First-principles data

compound; space group; case; theory; remark; result
interstitial H near the interface of Si3N4 on Si(001); -; 0.5 Å into the Si from interface 1, bonded to 1 N at charge +1, bonded to 2 Si at charge -1; HSE06 hybrid DFT; "one site in one model; one charge is only metastable; this method missed its lab check"; "transition level above valence band of Si (+1/-1) 1.21 eV; transition level below conduction band of Si (+1/-1) -0.08 eV; transition level above valence band of amorphous Si3N4 (+1/-1) 2.72 eV; transition level below conduction band of amorphous Si3N4 (+1/-1) 1.72 eV"
InGaZnO4; P2/m; Al on Zn's site next to a vacancy of Zn, Ga and Zn ordered in rows, charge 0, spin 1/2, about C1 symmetry, nucleus: Ga with 4 O at 1.87 to 1.88 Å, 2.36 Å from the atom with the most spin; DD-PBE0 on HSE06 geometries; this charge is never the stable one; "quadrupole coupling eQVzz/h of ⁶⁹Ga -10.9 MHz; net spin on the atom (in its Voronoi cell) -0.006 electrons"
reaction CH3* → CH2* + H* on Si-terminated ZrSi2(021) (axes c < a < b); -; -; harmonic transition-state theory on optB88-vdW//rev-vdW-DF2; the same calculation in rev-vdW-DF2 missed its lab check on barriers; "log10 of the forward rate constant in s⁻¹ (200 °C) 2.7; log10 of the forward rate constant in s⁻¹ (300 °C) 4.5; log10 of the forward rate constant in s⁻¹ (400 °C) 5.7; log10 of the backward rate constant in s⁻¹ (300 °C, per site at unit coverages) 6.3"
α-GaN; -; Zn_Ga-H_i associate, charge state 0; r2SCAN meta-GGA; such values missed their lab check, which had only other elements; "initial-state Ga 2p binding-energy shift from the perfect crystal (mean over 3 atoms 3.0 Å from the defect's centre) 0.12 eV; initial-state Ga 2p binding-energy shift from the perfect crystal (mean over 3 atoms 3.2 Å from the defect's centre) -0.11 eV; initial-state Ga 2p binding-energy shift from the perfect crystal (mean over 3 atoms 3.5 Å from the defect's centre) 0.01 eV"
initially bare monoclinic HfO2(-111), then modified (O replaced by 2 Br: 3.1 per nm²); -; recoil ejection of Br from the surface, outermost Br coordinated to 1 Hf of the surface, kicked straight out along the normal, lateral cell area 1.31 nm², 0 K; RPBE on r2SCAN geometries; not checked against measurements; frozen-atom removal energy (to take neutral Br far away with every atom frozen) 4.31 eV
gaseous Mo(CO)2(CNMe); -; name: dicarbonyl(methyl isocyanide)molybdenum; PBE0-D3(BJ)//ωB97X-D3(BJ); not checked against measurements; "vertical electron affinity 0.77 eV; adiabatic electron affinity 0.98 eV; anion vertical detachment energy 1.11 eV"
zinc-blende AlAs; F-43m; interstitial H, charge +1, Cs but nearly C3v symmetry, local vibrational mode: the highest of 6, mainly a stretch of As-H; RPBE at r2SCAN's lattice; rough, as the stretch pulls hard on its neighbours; harmonic wavenumber (64-site cell, one k-point) 1992 cm-1
the gas-phase dissociative electron attachment e⁻ + RhCp(chd) → Rh(chd)⁻ + Cp; -; chd: 1,3-cyclohexadiene; B2GP-PLYP-D3(BJ)//ωB97X-D3(BJ); "not checked against measurements; spin-contaminated"; thermochemical threshold energy at 0 K 4.63 eV
Mo; Im-3m; free-standing 1.1 nm thick (100) film, 7 atomic layers, with 10.1 Cl atoms/nm² adsorbed in an ordered layer on the top face; r2SCAN meta-GGA; -; "relaxed interlayer spacing (layers 1 and 2 from the top) 1.544 Å; relaxed interlayer spacing (layers 2 and 3 from the top) 1.563 Å; relaxed interlayer spacing (layers 3 and 4 from the top) 1.568 Å"
gaseous PtI4; -; -; ωB97M-V//PBE0-D3(BJ); "spin-contaminated; the program warned about an electronic state; a species has a lower, rearranged form"; energy of the triplet relative to the singlet 22.1 kJ/mol
a-InGaZnO (In:Ga:Zn = 5:1:3); -; "In atom (neighbours O at 2.12, 2.12, 2.13, 2.18, 2.39 and 2.50 Å; nearest metal Zn at 3.01 Å; 5.82 Å from the defect) at an O vacancy holding one H (charge 0; as H on metal; the missing O was bonded to 2 In, 1 Ga and 1 Zn; nearest metals Ga at 2.0 Å, In at 2.1 Å, In at 2.2 Å, Zn at 2.4 Å and In at 3.4 Å)"; r2SCAN meta-GGA; "a learned potential made the glass; this form is never the stable one in HSE06"; "net s spin on the atom (in its PAW sphere) 0.001 electrons; net p spin on the atom (in its PAW sphere) 0.001 electrons; net d spin on the atom (in its PAW sphere) 0.000 electrons"
ScRu3C; Pm-3m; monocrystalline with (001) top facet, current flow in the plane of that facet and normal to [100], zero surface specularity; r2SCAN + a Boltzmann size-effect model; "not checked against measurements; its bulk resistivity comes from a calculation that missed its lab check"; "square-wire resistivity at 295 K (5 nm wide) 47.6 μΩ cm; square-wire resistivity at 295 K (10 nm wide) 30.0 μΩ cm; square-wire resistivity at 295 K (20 nm wide) 21.2 μΩ cm"
process WCl3(NH2)(g) + e⁻ → WCl2(NH2)(g) + Cl⁺(g) + 2e⁻; -; -; B2GP-PLYP-D3(BJ)//ωB97X-D3(BJ); not checked against measurements; thermochemical threshold energy at 0 K 16.72 eV
atomic H adsorbed on fluorinated α-Al2O3(0001), with 15.3 bridging F per nm²; -; coverage 0.73 per nm²; HSE06-D3//r2SCAN+rVV10; not checked against measurements; "adsorption energy (negative if bound) -0.03 eV; adsorption energy (against half a free H2 molecule) 2.23 eV"
Pca2₁ ZrO2 with 6.25% Gd on cation sites, compensated by vacancies on 1.56% of O sites; -; film orientation (001), biaxial strain +3%, one Zr30Gd2O63 SQS, switching path: uniform, via Pbcm, oxygen through the cation planes; r2SCAN+rVV10; not checked against measurements; "switching barrier 154.3 meV per formula unit; energy of the reversed state relative to the start, with the dopants left in place 13.2 meV per formula unit; spontaneous polarization (half the charge switched along c) 72.2 μC/cm²"
Si(111), with one H on each top Si atom; -; etch step (*Si)SiCl3 + HCl(g) → *SiH + SiCl4(g) (HCl breaking the last Si-Si back bond), 1.15 nm² cell; HSE06-D3(BJ)//r2SCAN+rVV10; not checked against measurements; "adsorption energy before reaction (negative if bound) -0.23 eV; reaction energy (from the separated reactants to the separated products) -0.19 eV; reaction energy (from the separated reactants to the adsorbed products, before desorption) -0.48 eV; desorption energy of the gaseous product 0.29 eV"